First-principles data

formula & symmetry & case & theory & result \\
\hline
PbAg$_{2}$GeO$_{4}$ & P$\bar{3}$m1, No. 164 & - & DFT (r2SCAN) & average DOS within approximately ±0.2 eV of the Fermi level 0.368 states/eV per atom \\
NbSF$_{2}$ & P4/mmm, No. 123 & - & DFT (PBEsol) & volume per atom 19 A^3/atom \\
GaIn$_{4}$AlTe$_{3}$Se$_{3}$ & - & sheet & HSE06@PBE & calculated E$_{g}$ 2.2 eV \\
LuCsSeTe & Pmm2, No. 25 & - & DFT (PBE) & electron band mass 0.41 mₑ \\